Simulation summary

compound & case & theory & remark & Zr 3d5/2 binding energy shift relative to the substrate peak [eV] & ΔBE_initial(Zr 3d5/2) vs. substrate peak [eV] & final-state (screening) contribution to the Zr 3d5/2 binding energy shift from the substrate line [eV] \\
\hline
hydroxylated m-ZrO2(001) slab with 7.5 bridge-bonded OH per nm² of surface & surface Zr atom (bonded to 6 O, and to Cl of the adsorbate; 1.1 Å below the adsorbate-free surface's top heavy atom) beside reacted SiMe3Cl (split into C3H9Si (on O) and Cl (on Zr)), surface coverage 0.93 nm⁻² & r2SCAN ΔSCF on r2SCAN+rVV10 geometries & its lab check passed, but had no case like this; other products may be lower; less sure for a transition metal in a compound & -0.11 & -0.24 & 0.13 \\